Compound & Symmetry & Theory & Result \\
\hline
Ag$_2$CdGeSeTe$_3$ & Ama2 & PET-OMat-S (machine-learned potential) & Voigt–Reuss–Hill shear modulus 13.46 GPa; E$_{VRH}$ 36.19 GPa; max. Γ phonon freq. (computed cell) 222.6 cm-1; energy measured from that of the Cm ordering with an unlike-pair fraction of 50% 3.494 meV per atom; Voigt-Reuss-Hill Poisson ratio ν$_{VRH}$ 0.344; polycrystalline longitudinal elastic wave velocity v$_l$ 3.169 km/s \\
Ta$_4$AlSn & I422 & PET-OMAD-S (machine-learned potential) & Voigt–Reuss–Hill shear modulus 68.65 GPa; E$_{VRH}$ 181.8 GPa; C$_{11}$ 238.7 GPa; C$_{12}$ 165.0 GPa; C$_{13}$ 117.1 GPa; C$_{33}$ 271.1 GPa \\
Pb$_5$Sn$_2$Te$_7$ & Immm & GFN1-xTB (tight binding) & Voigt–Reuss–Hill shear modulus 53.10 GPa; E$_{VRH}$ 135.2 GPa; Voigt-Reuss-Hill Poisson ratio ν$_{VRH}$ 0.273; polycrystalline longitudinal elastic wave velocity v$_l$ 4.349 km/s; aggregate shear-wave velocity V$_S$ 2.431 km/s; Debye temperature from elastic wave velocities 263.5 K \\
Ta$_2$Ru$_4$NiPt & P4/mmm & SevenNet-0 (machine-learned potential) & Voigt–Reuss–Hill shear modulus 41.78 GPa; E$_{VRH}$ 119.1 GPa; C$_{11}$ 323.3 GPa; C$_{12}$ 238.5 GPa; C$_{13}$ 238.8 GPa; C$_{33}$ 316.6 GPa \\
Ga$_2$AlAs$_2$Bi & P3m1 & DFT (r2SCAN) & Voigt–Reuss–Hill shear modulus 35.28 GPa; E$_{VRH}$ 88.47 GPa; C$_{11}$ 112.2 GPa; C$_{12}$ 39.01 GPa; C$_{13}$ 25.75 GPa; C$_{33}$ 134.0 GPa \\
SrCoMgGa2 & P4/mmm & MACE-MPA-0 (machine-learned potential) & Voigt–Reuss–Hill shear modulus 32.63 GPa; E$_{VRH}$ 81.71 GPa; C$_{11}$ 159.4 GPa; C$_{12}$ 9.57 GPa; C$_{13}$ 8.72 GPa; C$_{33}$ 124.6 GPa \\
Ca$_2$Pt$_2$In & Immm & PET-OMat-S (machine-learned potential) & Voigt–Reuss–Hill shear modulus 29.01 GPa; E$_{VRH}$ 77.04 GPa; Voigt-Reuss-Hill Poisson ratio ν$_{VRH}$ 0.328; polycrystalline longitudinal elastic wave velocity v$_l$ 3.673 km/s; aggregate shear-wave velocity V$_S$ 1.858 km/s; Debye temperature from elastic wave velocities 217.7 K \\
Ni$_3$Fe$_2$Co & Cm & MEAM (force field) & Voigt–Reuss–Hill shear modulus 76.29 GPa; E$_{VRH}$ 201.6 GPa; Voigt-Reuss-Hill Poisson ratio ν$_{VRH}$ 0.321; polycrystalline longitudinal elastic wave velocity v$_l$ 5.857 km/s; aggregate shear-wave velocity V$_S$ 3.005 km/s; Debye temperature from elastic wave velocities 445.8 K \\